DFT results

potassium tetrachloroplatinate (100) [P4/mmm]/gallium arsenide (111)A [F$\bar{4}$3m], fit 2
functional: r2SCAN+rVV10 with HSE06 band edges
VBO (K$_2$PtCl$_4$ relative to GaAs): -1.53 eV
CBO (K$_2$PtCl$_4$ relative to GaAs): 0.232 eV